First-principles data

4H-SiC (space group P63mc), Al on Si's site next to Mg on Si's site, 4H polytype, charge -1, spin 1, on the hexagonal site of Si and the quasi-cubic site of Si, about Cs symmetry, nucleus: C with 2 Si at 1.82 to 1.83 Å, 1 Al at 1.96 Å and 1 Mg at 2.13 Å, with the most spin; DD-PBE0 on HSE06 geometries; A_iso(¹³C): 17.8 MHz; axial component b of the carbon-13 hyperfine tensor (A∥ = a + 2b): 24.6 MHz; net spin within the atom's Voronoi cell: 0.548 electrons
C (space group Fd-3m), Mg on C's site next to Sn on C's site, charge +1, spin 1/2, about Cs symmetry, nucleus: C with 4 C at 1.52 to 1.55 Å, 2.37 Å from the atom with the most spin, mean of 4 alike; DD-PBE0 on HSE06 geometries; A_iso(¹³C): 7.25 MHz; axial component b of the carbon-13 hyperfine tensor (A∥ = a + 2b): 2.44 MHz; net spin within the atom's Voronoi cell: 0.016 electrons